{"formula": "P substituting for Ir at the metastable form of the coincidence interface of IrAl(110) with O-terminated α-quartz SiO2(0001)", "case": "A = 1.27 nm² per solute, coincidence lattice of 10:6 surface meshes, azimuthal rotation 0°, SiO₂ strained by 1.4% and -0.6%", "xc": "RPBE", "remark": "not checked against measurements; an idealized interface, with no sites tried inside the SiO2; the partner has distorted; the clean interface may be only metastable", "segregation energy at the most stable site, relative to a substitutional site in bulk IrAl (negative = favorable segregation) [eV]": -4.88}
{"formula": "amorphous In-Ga oxide (In:Ga = 2:1)", "case": "O atom (bonded to 2 In and 2 Ga at 1.84 to 2.59 Å), defect-free, quenched sample 2", "xc": "HSE06 on r2SCAN geometries", "remark": "such values missed their lab check; a learned potential made the glass", "oxygen-17 quadrupolar coupling C_Q [MHz]": 4.14}
{"formula": "interstitial Cu atom in a-SiOₓ (x = 1.75)", "case": "total charge +2, EF halfway between the band edges, sample mean over cells with the metal at each cell's lowest-energy site", "xc": "DFT-r2SCAN", "remark": "not checked against measurements; the glass is a bond-switching model; charge or spin leaves the guest in some cells", "E_sol vs. bulk Cu [eV]": 5.85, "solution energy relative to an isolated Cu atom [eV]": 1.95}
{"formula": "ZnTe", "sg": "F4̄3m, #216", "case": "intrinsic stacking fault (ISF) on (111), 2% in-plane biaxial tension (strain)", "xc": "PBEsol on r2SCAN geometries", "remark": "not checked against measurements", "planar fault energy [mJ/m²]": 29.2}
{"formula": "clean Si0.5Ge0.5(001)-2×1", "case": "band of the Si-H stretch of SiH bonded to two Ge and Si (one mode per cell) at the reacting site after the step SiH4(g) → SiH3* + H* (at the two atoms of one dimer (bare Si and bare Si)), 2.5 nm² cell", "xc": "r2SCAN+rVV10", "remark": "the product may have lower forms", "harmonic vibrational wavenumber ν̃ [cm^-1]": 2154, "anharmonicity-corrected wavenumber (Morse model) [cm^-1]": 2074, "harmonic wavenumber after deuteration (H → D) [cm^-1]": 1550}
{"formula": "gas-phase dissociative ionization e⁻ + SbCl2(OEt) → SbCl2 + OEt⁺ (rearranged) + 2 e⁻", "xc": "B2GP-PLYP-D3(BJ)//ωB97X-D3(BJ)", "remark": "not checked against measurements", "thermochemical onset at 0 K [eV]": 9.46}
{"formula": "amorphous In-Ga-Zn oxide (In:Ga:Zn = 3:1:1)", "case": "O atom (neighbours Zn at 1.93 Å (which has 4 O), Zn at 1.94 Å (4 O), Zn at 1.96 Å (4 O), In at 2.09 Å (5 O); 2.98 Å from the defect) at an O vacancy (charge +2; the missing O was bonded to 2 In and 2 Zn; nearest metals Zn at 2.2 Å, Zn at 2.7 Å, In at 2.9 Å, Ga at 3.1 Å and Ga at 3.1 Å)", "xc": "r2SCAN ΔSCF", "remark": "not checked against measurements; a learned potential made the glass; without the cell's charged background, about 0.2 eV higher per unit of positive charge", "EB(O 1s) − ⟨EB(O 1s, defect-free film)⟩ [eV]": 0.43}
{"formula": "the reaction SiF3I* → SiF3* + I* on Si-terminated CoSi2(111)", "xc": "r2SCAN+rVV10//rev-vdW-DF2", "remark": "the same calculation in rev-vdW-DF2 missed its lab check", "intrinsic activation energy of the surface step, from the adsorbed reactant [eV]": 0.35, "ETS − E(gas-phase reactant) [eV]": -0.01}
{"formula": "the reaction H2O* + Br* → HBr* + OH* on Mo/N-terminated β-Mo2N(001)", "xc": "harmonic transition-state theory on optB88-vdW//rev-vdW-DF2", "remark": "the same calculation in rev-vdW-DF2 missed its lab check on barriers; only an estimate, as no saddle converged", "common logarithm of the rate constant of the forward reaction in s⁻¹ per site, at 200 °C and unit coverages": -2.5, "common logarithm of the rate constant of the forward reaction in s⁻¹ per site, at 300 °C and unit coverages": 0.2, "common logarithm of the rate constant of the forward reaction in s⁻¹ per site, at 400 °C and unit coverages": 2.1}
{"formula": "α-cristobalite SiO2(101) with 4.9 single silanols per nm²", "case": "etch step (*O)3SnF + HF(g) + H2O(g) → (*O)2SnF2···*OH + H2O(g) (HF adding across the Sn-O back bond, with H2O as the proton's relay; Sn in place of the reacting Si atom), 1.63 nm² cell", "xc": "r2SCAN+rVV10", "d(Sn–F) of the new bond in the product [Å]": 1.93, "d(O–H) of the new bond in the product [Å]": 0.97}
{"formula": "N₂H₄* → 2 NH₂* on acac-precovered Rh(111) (1.9 acac/nm²)", "case": "1.57 nm² cell, acac: acetylacetonate", "xc": "harmonic transition-state theory on rev-vdW-DF2", "remark": "this method missed its lab check on clean surfaces' barriers; any barrier to entering the layer is left out", "common logarithm of the reaction probability per surface collision from the gas phase at 300 °C, layer blocking not included": 0.0}
{"formula": "the reaction Mo((CH3)3CN)2(C2H5)Cl* → Mo((CH3)3CN)2Cl* + C2H5* on Mo(110)", "xc": "rev-vdW-DF2", "remark": "this method puts whole depositions too far uphill; a bond is so stretched that an adsorbate may be little more than its pieces", "reaction energy with each species adsorbed separately [eV]": -0.48}
{"formula": "isolated neutral S–Hg atom pair", "case": "energies in the center-of-mass system, classical scattering by the repulsive branch of the lowest state identified", "xc": "scalar-relativistic Hartree-Fock", "remark": "not checked against measurements", "diffusion cross section at 100 eV [Å²]": 4.25, "diffusion cross section at 300 eV [Å²]": 2.65, "diffusion cross section at 1000 eV [Å²]": 1.45, "diffusion cross section at 3000 eV [Å²]": 0.734}
{"formula": "wurtzite ZnO", "sg": "P63mc", "case": "Sn on Zn's site next to interstitial H, charge +1, Cs symmetry", "xc": "DFT-r2SCAN", "hydrogen–oxygen bond distance in the defect center [Å]": 0.974, "H···A distance (A = nearest acceptor faced by the defect H, here O) [Å]": 2.091, "total spin moment m_spin [Bohr magnetons]": 0}
{"formula": "an adlayer of C2H5 on Ru(0001)", "case": "1.02 nm² cell", "xc": "r2SCAN+rVV10//rev-vdW-DF2", "ΔEf per adsorbate at 7.9 nm^-2 vs. CH₄(g) and H₂(g), mean [eV]": 1.21, "ΔEf per adsorbate at 8.8 nm^-2 vs. CH₄(g) and H₂(g), mean [eV]": 1.45}
{"formula": "boundary diffusion of O in fcc Cu along the Σ11 (113)[11̄0] symmetric tilt boundary", "xc": "DFT-r2SCAN", "remark": "this method missed its lab check", "ΔE for moving the solute from its most stable bulk Cu site to the segregation site (negative = downhill) [eV]": -0.69}